a-Sn-Ga-Zn-In-O (cation ratio Sn:Ga:Zn:In = 56:19:16:9)
functional: r²SCAN with HSE06's shift
remark: a learned potential made the glass
calculated Tauc gap: 2.39 eV
refractive index at 633 nm: 2.046

amorphous gallium-antimony-selenium (13 at.% Ga, 28 at.% Sb and 59 at.% Se)
functional: r²SCAN with HSE06's shift
remark: a learned potential made the glass; this method failed a lab check: Tauc gap, between like materials
calculated Tauc gap: 1.48 eV

a-Ta-Hf-Sr-Sc-O (cation ratio Ta:Hf:Sr:Sc = 66:18:11:5)
functional: r²SCAN with HSE06's shift
remark: a learned potential made the glass
calculated Tauc gap: 4.81 eV
refractive index at 633 nm: 2.046

a-Si-Zr-Al-O (cation ratio Si:Zr:Al = 58:24:18)
functional: r²SCAN with HSE06's shift
remark: a learned potential made the glass
calculated Tauc gap: 5.82 eV
refractive index at 633 nm: 1.646

a-Hf<sub>19.4</sub>Al<sub>17.7</sub>Si<sub>4.1</sub>O<sub>29.4</sub>N<sub>29.4</sub>
functional: r²SCAN with HSE06's shift
remark: a learned potential made the glass
calculated Tauc gap: 3.56 eV
refractive index at 633 nm: 2.182

amorphous Ge35As16Te49
functional: r²SCAN with HSE06's shift
remark: a learned potential made the glass; this method failed a lab check: Tauc gap, between like materials
calculated Tauc gap: 0.406 eV

a-Zr-Hf-Nb-Sr-O (cation ratio Zr:Hf:Nb:Sr = 36:26:23:15)
functional: r²SCAN with HSE06's shift
remark: a learned potential made the glass
calculated Tauc gap: 4.50 eV
refractive index at 633 nm: 2.107

a-In-Hf-Sn-O (cation ratio In:Hf:Sn = 61:29:10)
functional: r²SCAN with HSE06's shift
remark: a learned potential made the glass
calculated Tauc gap: 2.90 eV
refractive index at 633 nm: 2.078

a-Ta-Zr-W-O (cation ratio Ta:Zr:W = 50:37:13)
functional: r²SCAN with HSE06's shift
remark: a learned potential made the glass
calculated Tauc gap: 4.35 eV
refractive index at 633 nm: 2.124

a-Si<sub>26.3</sub>Al<sub>14.2</sub>O<sub>31</sub>N<sub>28.6</sub>
functional: r²SCAN with HSE06's shift
remark: a learned potential made the glass
calculated Tauc gap: 5.30 eV
refractive index at 633 nm: 1.811

amorphous Al68Si21Hf11 oxide
functional: r²SCAN with HSE06's shift
remark: a learned potential made the glass
calculated Tauc gap: 6.08 eV
refractive index at 633 nm: 1.670

a-Si-Mg-Al-O (cation ratio Si:Mg:Al = 55:32:13)
functional: r²SCAN with HSE06's shift
remark: a learned potential made the glass
calculated Tauc gap: 6.04 eV
refractive index at 633 nm: 1.564

a-Si-B-O (cation ratio Si:B = 58:42)
functional: r²SCAN with HSE06's shift
remark: a learned potential made the glass
calculated Tauc gap: 8.33 eV
refractive index at 633 nm: 1.476

a-Al-Si-B-Ca-O (cation ratio Al:Si:B:Ca = 42:25:19:14)
functional: r²SCAN with HSE06's shift
remark: a learned potential made the glass
calculated Tauc gap: 6.47 eV
refractive index at 633 nm: 1.582

a-In-Ga-Zn-W-O (cation ratio In:Ga:Zn:W = 39:29:19:13)
functional: r²SCAN with HSE06's shift
remark: a learned potential made the glass
calculated Tauc gap: 3.16 eV
refractive index at 633 nm: 2.034

a-Hf<sub>26.8</sub>Sc<sub>6.5</sub>Si<sub>2.9</sub>O<sub>52.9</sub>N<sub>10.8</sub>
functional: r²SCAN with HSE06's shift
remark: a learned potential made the glass
calculated Tauc gap: 4.24 eV
refractive index at 633 nm: 2.163

a-Zr-Al-Hf-Ta-O (cation ratio Zr:Al:Hf:Ta = 31:29:23:17)
functional: r²SCAN with HSE06's shift
remark: a learned potential made the glass
calculated Tauc gap: 5.07 eV
refractive index at 633 nm: 2.031

amorphous Al57Zr22Hf21 oxide
functional: r²SCAN with HSE06's shift
remark: a learned potential made the glass
calculated Tauc gap: 5.52 eV
refractive index at 633 nm: 1.903

amorphous Ge7Se69S24
functional: r²SCAN with HSE06's shift
remark: a learned potential made the glass; this method failed a lab check: Tauc gap, between like materials
calculated Tauc gap: 1.75 eV

amorphous Hf/Si-doped Ta<sub>2</sub>O<sub>5</sub> (13 cation % Hf and 9 cation % Si)
functional: r²SCAN with HSE06's shift
remark: a learned potential made the glass
calculated Tauc gap: 4.80 eV
refractive index at 633 nm: 2.015

a-Zr<sub>19.8</sub>Si<sub>13.3</sub>La<sub>2.9</sub>O<sub>50.5</sub>N<sub>13.4</sub>
functional: r²SCAN with HSE06's shift
remark: a learned potential made the glass
calculated Tauc gap: 3.98 eV
refractive index at 633 nm: 2.084

a-Zr-Si-La-O (cation ratio Zr:Si:La = 52:33:15)
functional: r²SCAN with HSE06's shift
remark: a learned potential made the glass
calculated Tauc gap: 5.45 eV
refractive index at 633 nm: 1.964

a-Ta-Hf-Si-O (cation ratio Ta:Hf:Si = 66:28:6)
functional: r²SCAN with HSE06's shift
remark: a learned potential made the glass
calculated Tauc gap: 4.86 eV
refractive index at 633 nm: 2.025

amorphous Nb-doped HfO<sub>2</sub> (12 cation % Nb)
functional: r²SCAN with HSE06's shift
remark: a learned potential made the glass
calculated Tauc gap: 4.49 eV
refractive index at 633 nm: 2.131

amorphous Hf62Al27Zr11 oxide
functional: r²SCAN with HSE06's shift
remark: a learned potential made the glass
calculated Tauc gap: 5.50 eV
refractive index at 633 nm: 2.039

a-Si<sub>32</sub>Al<sub>3.5</sub>B<sub>3.1</sub>O<sub>36.9</sub>N<sub>24.6</sub>
functional: r²SCAN with HSE06's shift
remark: a learned potential made the glass
calculated Tauc gap: 5.44 eV
refractive index at 633 nm: 1.710

amorphous silicon-antimony-tellurium-selenium (21 at.% Si, 20 at.% Sb, 37 at.% Te and 22 at.% Se)
functional: r²SCAN with HSE06's shift
remark: a learned potential made the glass; this method failed a lab check: Tauc gap, between like materials
calculated Tauc gap: 1.28 eV

a-Si-Ge-Ba-O (cation ratio Si:Ge:Ba = 60:34:6)
functional: r²SCAN with HSE06's shift
remark: a learned potential made the glass
calculated Tauc gap: 5.82 eV
refractive index at 633 nm: 1.545

amorphous germanium-arsenic-tellurium-selenium (17 at.% Ge, 31 at.% As, 23 at.% Te and 29 at.% Se)
functional: r²SCAN with HSE06's shift
remark: a learned potential made the glass; this method failed a lab check: Tauc gap, between like materials
calculated Tauc gap: 1.08 eV

amorphous Zn-doped TeO<sub>2</sub> (19 cation % Zn)
functional: r²SCAN with HSE06's shift
remark: a learned potential made the glass
calculated Tauc gap: 3.65 eV
refractive index at 633 nm: 2.159

amorphous Si57Al23Ti20 oxide
functional: r²SCAN with HSE06's shift
remark: a learned potential made the glass
calculated Tauc gap: 4.56 eV
refractive index at 633 nm: 1.649

a-La-Hf-Al-Zr-O (cation ratio La:Hf:Al:Zr = 45:30:18:7)
functional: r²SCAN with HSE06's shift
remark: a learned potential made the glass
calculated Tauc gap: 5.48 eV
refractive index at 633 nm: 2.028